DFT results

A recoiling S atom in MoS2 (2H polytype, bonded to 3 Mo, 150-atom cell at 0 K, at r2SCAN+rVV10's lattice, kicked along [-0.18 -0.82 1 0.12], 50° from pointing at a bonded neighbour, on a line that passes 0.8 Å from the Mo atom 3.9 Å ahead, one trajectory after a recoil of 24.8 eV) was studied in HSE06 on r²SCAN geometries (remark: not checked against measurements), where its stored defect energy after relaxation equals 6.06 eV. The In recoil in ordered In0.5Ga0.5As (single 17.2 eV PKA trajectory in CuAu-ordered zinc blende, 144-atom cell, T = 0 K, struck atom bonded to 4 As, kick [-0.52 -0.3 1] at 24° from the nearest bond, line passing 1.1 Å from the As atom 2.4 Å ahead) was studied in PBEsol on r²SCAN geometries (remark: not checked against measurements), where its stored defect energy after relaxation equals 4.42 eV. Within PBEsol on r²SCAN geometries, the N recoil in GaN (space group P63mc) (wurtzite lattice, 4 Ga nearest neighbours, simulation cell of 192 atoms at 0 K, initial velocity at roughly 3° to [000-1] and 3° to the direction towards a bonded neighbour, along a line passing 0.1 Å from the Ga atom 1.9 Å in front, a single 74 eV recoil event) (remark: not checked against measurements) is found to have a stored defect energy after relaxation of 7.39 eV.